Computed values

r2SCAN+rVV10 gives ZnTe (zinc telluride) [No. 216] (at 600 K) a 3rd-order/2nd-order force ratio in percent for thermal displacements with classical statistics of 29, a four-phonon share of heat-carrying phonon scattering in per cent of 38 and a percentage of κ_lat carried by phonon coherences of 2.
r2SCAN+rVV10 gives PtSeS [No. 156] (at 300 K) a 3rd-order/2nd-order force ratio in percent for thermal displacements with classical statistics of 13, a four-phonon share of heat-carrying phonon scattering in per cent of 4 and a percentage of κ_lat carried by phonon coherences of 0.00.